hybrid DFT (HSE06) run on one H substituting for O in amorphous InGaZnO4, Fermi level at Ec, μ referenced to ½E[O2] and ½E[H2] (remark: a learned potential made the glass; not checked against measurements; some of its traps are shallow in r2SCAN, and may ionise in a larger cell) finished: formation energy spread (1σ) over sites at charge -1 = 0.46 eV
hybrid DFT (HSE06) run on substitutional H on an O site in amorphous indium zinc oxide (In/Zn = 1/1), Fermi level at Ec, μ referenced to ½E[O2] and ½E[H2] (remark: a learned potential made the glass; not checked against measurements) finished: formation energy spread (1σ) over sites at charge +1 = 0.27 eV
DFT (r2SCAN) run on H interstitial in 2:1:2 (In:Ga:Zn) amorphous In-Ga-Zn oxide, EF at the CBM, referenced to ½H2 (remark: a learned potential made the glass; not checked against measurements; some of its traps are shallow in r2SCAN, and may ionise in a larger cell) finished: formation energy spread (1σ) over sites at charge -1 = 0.35 eV
DFT (r2SCAN) run on Cl occupying the oxygen site in amorphous 2:3:1 In-Ga-Zn oxide, Fermi level at Ec, μ referenced to ½E[Cl2] and ½E[O2] (remark: a learned potential made the glass; not checked against measurements) finished: formation energy spread (1σ) over sites at charge +1 = 0.41 eV